Calculated properties

Ag2GeMoN4 (I-4) / MACE-MPA-0 (machine-learned potential) / elastic constant C11: 93.25 GPa / elastic constant C12: 62.02 GPa / elastic constant C13: 63.61 GPa / elastic constant C33: 97.68 GPa / elastic constant C44: -33.36 GPa
HfAs2 (P4/nmm) / hybrid DFT (HSE06) / density of states within about 0.2 eV of the Fermi level: 0.282 states/eV per atom
monoclinic Y₂VFeO₂Se₄ (C2/m) / DFT (r2SCAN) (remark: doubtful: the cell isn't fully relaxed) / formation energy: -1.97 eV/atom
monoclinic LiHgCl₃ (C2/m) / HSE06+D3(BJ) / calculated band gap: 3.69 eV